When orthorhombic Hf2N (Pnnm, orthorhombic) is calculated with DFT (r2SCAN), the D_calc is 13.41 g/cm^3, the energy relative to the most stable decomposition products is 5 meV atom⁻¹, the cohesive energy E_c is 7.19 eV atom⁻¹ and the electronic density of states at the Fermi level N(E_F) is 0.38 per eV per atom.
When the (100) surface of tetragonal C4ScTa4 (I4/m, tetragonal) is calculated with DFT (r2SCAN), the work function Φ is 3.29 eV.
When a H_i center in orthorhombic ordered In0.5Al0.5N (Pna21, orthorhombic) is calculated with r²SCAN, against HSE06's band edges, the ΔE_form(H_i, q = +1) at the VBM is -0.55 eV.
We ran DFT (r2SCAN) on orthorhombic CuPt2 (Pnma, orthorhombic) and found that its E_f is -0.13 eV atom⁻¹.
When the (101) surface of KGaTe2 (I-42d) is calculated with DFT (r2SCAN), the surface energy per unit area is 0.25 J m⁻².
When a Te_i center in trigonal InSiTe3 (P-31m, trigonal) is calculated with the study of a defect in DD-RSH-CAM (with r²SCAN+rVV10's lattice and size correction), the depth of the defect donor level below the conduction band edge (DD-RSH-CAM functional) is 0.30 eV and the DD-RSH-CAM energy separation between the deepest defect level and the nearer of the VBM and CBM is 0.49 eV.
We ran r²SCAN+rVV10 on tiemannite (HgSe) and found that its D_calc is 8.00 g/cm^3, its cohesive energy E_c is 1.95 eV atom⁻¹ and its electronic density of states at the Fermi level N(E_F) is 0.007 per eV per atom. Experimentally, HgSe (F-43m) has a density of 8.26 g/cm³ (298 K) and a cohesive energy of 1.82 eV per atom (298 K).
When Li2HfI6 (R-3) is calculated with r²SCAN+D4, the E_f is -1.22 eV atom⁻¹.